{"formula": "tetragonal YScAgCu(110) surface", "sg": "P4mm", "case": "film thickness 4.8 Å", "xc": "r2SCAN+SOC", "remark": "doubtful: it includes the strain energy of another functional's geometry", "surface energy [J m⁻²]": 1.2}